Fe2Co3Pt5 [P4/mmm], (110) surface, 3.8 Å film; PBEsol+DMFT; largest persistent d-electron local moment in the paramagnet 2.919 μB; largest instantaneous d-shell moment m_inst 3.053 μB
Hf2Se8VZr [P2/m], neutral vacant hafnium site (Va_Hf) (site 2 of 2), simulation box of 24 atoms; PBEsol+DMFT; largest persistent d-electron local moment in the paramagnet 1.267 μB; largest instantaneous d-shell moment m_inst 2.066 μB
AsI6MnTl [P312], neutral arsenic-on-iodine antisite (AsI), simulation box of 27 atoms; PBEsol+DMFT; largest persistent d-electron local moment in the paramagnet 4.837 μB; largest instantaneous d-shell moment m_inst 4.853 μB
chalcopyrite P2SnZn [I-42d], palladium incorporated on the tin sublattice (PdSn), 1-in-8 replacement; PBEsol+DMFT; largest persistent d-electron local moment in the paramagnet 0.050 μB; largest instantaneous d-shell moment m_inst 0.757 μB
Au3V2 [P4/nmm], (110) facet, 4.6 Å slab; PBEsol+DMFT (remark: not the ground state); largest persistent d-electron local moment in the paramagnet 2.797 μB; largest instantaneous d-shell moment m_inst 3.101 μB
CoNi2PdTe6 [R3]; PBEsol+DMFT; largest persistent d-electron local moment in the paramagnet 0.149 μB; largest instantaneous d-shell moment m_inst 1.354 μB
MnF2 [Pbcn]; PBEsol+DMFT; largest persistent d-electron local moment in the paramagnet 4.922 μB; largest instantaneous d-shell moment m_inst 4.930 μB
Ni3Pt [I4/mmm], (100) facet, 3.6 Å slab; PBEsol+DMFT; largest persistent d-electron local moment in the paramagnet 0.810 μB; largest instantaneous d-shell moment m_inst 1.058 μB; quasiparticle mass renormalization 5.638